Calculations on Cs2LiAuF6 in I4/mmm (+2.25% shear strain between [110] and [001]) with HSE06 yield a calculated VBM–CBM gap of 3.73 eV.